cobalt gallium germanide Co2GaGe2 (space group P-3m1) by r2SCAN → elongation of the Wulff shape 1.04, flatness of the equilibrium crystal habit 1, Wulff area fraction of the main facet family 38 %, weighted surface energy of the Wulff shape 1.22 J m⁻², formation energy E_f of 5 nm NPs 0.060 eV/atom, equilibrium morphology sphericity 0.91